Simulation summary

compound, space group, case, theory, remark, result
kawazulite (Bi2SeTe2), -, "(0001) facet, terminated by Te over Bi, from the bulk band edges", HSE06, -, VBM depth below vacuum 5.31 eV
monoclinic Mo3Si4Tm2, #14, "(001) facet, terminated by a half layer of Mo over Tm", r²SCAN, -, average surface stress (f_xx + f_yy)/2 (positive in tension) 2.2 N/m
monoclinic iron(III) tantalate (FeTaO4), #13, "(010) facet, terminated by 2 O over Fe", r2SCAN+U, -, average surface stress (f_xx + f_yy)/2 (positive in tension) 2.2 N/m
4H-SiC, P63mc, Ge on Si's site next to a vacancy of C, HSE06, -, binding energy E_b (energy cost of separating the pair) for Fermi energy at the valence band edge 0.49 eV; binding energy E_b (energy cost of separating the pair) for Fermi energy at mid-gap 0.49 eV; binding energy E_b (energy cost of separating the pair) for Fermi energy at the conduction band edge 0.62 eV; binding energy E_b (energy cost of separating the pair) for neutral defects 0.55 eV
orthorhombic AlNZr3, #63, copper dissolved at low concentration, r²SCAN, it replaces Al; with a chemical potential of -1.34 eV for the replaced atom, solution energy relative to the elemental solute -0.28 eV
β-magnesium sulfate, -, "F replacing O, Wyckoff position 4c at (0.12, 0.25, 0.77), growth conditions giving the defect its lowest formation energy", r2SCAN with HSE06 band edges, -, energy of defect formation with the Fermi level at the gap centre 1.35 eV
rhombohedral OZr3, #155, "(11-26) facet, terminated by a half layer of O over 3 Zr", r²SCAN, -, work function Φ 3.67 eV
tetragonal Al2CoMn, #123, "(100) facet, terminated by MnCo over 2 Al", r²SCAN, -, work function Φ 4.01 eV